formula & space group & case & method & remark & isotropic ¹⁷O HFCC [MHz] & A_dip(¹⁷O) (A∥ = A_iso + 2A_dip) [MHz] & nuclear quadrupole coupling constant of ¹⁷O [MHz] & Voronoi atomic spin population ρ [electrons] \\
\hline
HfO2 & Pca21 & C on O's site next to interstitial H, charge 0, spin 1/2, on the O site with 3 Hf at a mean 2.10 Å, about C1 symmetry, nucleus: O with 3 Hf at 2.03 to 2.18 Å, 2.78 Å from the atom with the most spin & DD-PBE0 on HSE06 geometries & this charge is never the stable one; the electron may be partly the host's own & -11.0 & -6.21 & 1.52 & 0.040 \\